Calculated properties

According to HSE06-D3(BJ)//r²SCAN+rVV10, the reaction OH* + PhPO3H2 → C6H6O3P* + H2O (PhPO3H2 = phenylphosphonic acid) on SiOCH, modeled as methylated amorphous SiO2 with 2.8 Si-CH3 and 1.4 OH per nm² (1.45 nm² cell) (remark: not checked against measurements; one patch of a glass that a learned potential made; the slab may have a lower form) has a reaction energy to the adsorbed products, relative to the separated reactants of -0.90 eV, an overall reaction energy, separated reactants to separated products of -0.45 eV, an annealed-surface reaction energy, separated reactants to separated products of -0.64 eV and a reaction energy for desorption of the gaseous product of 0.45 eV.